DFT results

hexagonal In4O4SeS (No. 187), under biaxial strain of +1% in the (0001) plane, other dimensions fixed by PBE0 → calculated bandgap 0.61 eV
monoclinic GaIn2PAs2 (No. 8), -0.5% [001] uniaxial strain by MACE-MPA-0 (machine-learned potential) → total energy per atom referenced to zero strain 0.150 meV atom⁻¹, uniaxial stress σ (positive in tension) -0.364 GPa
cubic Ni6BiPO12 (No. 216) by r2SCAN meta-GGA → calculated E_CBM − E_VBM over the mesh k-points only (may exceed the true E_g, taken as 0 if below 0.1 eV) 0.00 eV
trigonal GaInS2 (No. 164), ε_biax = +1.5% in the (0001) plane by PET-OMAD-S+D3(BJ) (machine-learned potential) → total energy per atom referenced to zero strain 3.483 meV atom⁻¹, average of the two in-plane principal stresses (tension taken as positive) 1.611 GPa
tetragonal RuAlLa2O6 (No. 123), at 6 GPa by DFT-LDA → cell parameter a 3.793 Å, c 7.568 Å, calculated density 7.652 g/cm3, average nearest-neighbor distance ⟨d_NN⟩ 2.024 Å, min. Al–1NN distance 1.811 Å, maximum first-shell Al–neighbour separation r_max 1.897 Å
tetragonal LiH2N (No. 138) by vdW-DF-C09 → calculated min. direct gap 3.414 eV
monoclinic Ge3S2Se (No. 10) by DFT-LDA → formation enthalpy -0.29 eV/atom
trigonal Pb3SiSe (No. 156) by r2SCAN meta-GGA → calculated bandgap 0.00 eV